First-principles data

[TASK] CdZn3GeO6 in R3m, on the lattice of CdZn3SnO6: theoretical band gap = 0.87 eV
[DFT-HSE06] Lu2Si2Se7 in C2/m: theoretical band gap = 1.34 eV
[DFT-HSE06] BaFeS2O8 in P-3m1, -0.75% uniaxial strain along [0001]: theoretical band gap = 3.86 eV
[DFT-r2SCAN] ZnHg3Te4 in P-43m: theoretical band gap = 0.00 eV
[DFT-HSE06] SrSnZr2O6 in R3: theoretical band gap = 4.07 eV
[HSE06+D3] W2TiS5Te in Cm: theoretical band gap = 0.75 eV
[DFT-HSE06] HgCd2S2Se in P3m1: theoretical band gap = 0.96 eV
[TM] PuGa in I4/mmm: theoretical band gap = 0.00 eV
[HSEsol] Nb5Co2 in I4/mmm: theoretical band gap = 0.00 eV
[mBJ] HfSn3O8 in P2, at 6 GPa: theoretical band gap = 4.43 eV
[HSE06+D3(BJ)] C2H6Br5SeTa in Cmc21, at 4 GPa: theoretical band gap = 2.61 eV
[PBEsol+DMFT] Gd2CoAl4Ge2 in I4/mmm (remark: 4f levels left out): theoretical band gap = 0.00 eV